First-principles data

When the (100) surface plane of BCo [Pnma] (10.2-Å-thick slab) is calculated with revPBE (remark: doubtful), the density of electronic states g(E) within roughly 0.2 eV on either side of the Fermi level is 0.545 states/eV per atom.
We ran LDA on the (001) surface plane of cubic CTa (13.4-Å-thick slab) and found that its density of electronic states g(E) within roughly 0.2 eV on either side of the Fermi level is 0.264 states/eV per atom.
We ran PBE on the (11-20) surface plane of C₂TaTi [R-3m] (6.2-Å-thick slab) and found that its density of electronic states g(E) within roughly 0.2 eV on either side of the Fermi level is 0.593 states/eV per atom.
We ran rVV10 on a two-dimensional structure of ClOTi [Pmmn] (thickness 1 layer) and found that its density of electronic states g(E) within roughly 0.2 eV on either side of the Fermi level is 0.559 states/eV per atom.
When the (001) surface plane of Ba₂IrO₄ [I4/mmm] (6.5-Å-thick slab) is calculated with r2SCAN, the density of electronic states g(E) within roughly 0.2 eV on either side of the Fermi level is 0.500 states/eV per atom.
When the (100) surface plane of Ge₂LaPd₂ [I4/mmm] (4.4-Å-thick slab) is calculated with WC, the density of electronic states g(E) within roughly 0.2 eV on either side of the Fermi level is 0.847 states/eV per atom.
When fcc Fe is calculated with PBE, the density of electronic states g(E) within roughly 0.2 eV on either side of the Fermi level is 1.486 states/eV per atom, the average electron speed at the Fermi level is 3.761 10⁵ m/s, the spin polarization ratio near the Fermi energy is 13.73 % and the maximum site-projected spin moment is 1.014 Bohr magnetons. In experiments on Fe (Fm-3m), the ordered moment is 0.7 μB (γ, for Fe, neutron diffraction).
When the (100) surface plane of GeSiW [Ibam] (4.0-Å-thick slab) is calculated with r2SCAN, the density of electronic states g(E) within roughly 0.2 eV on either side of the Fermi level is 0.656 states/eV per atom.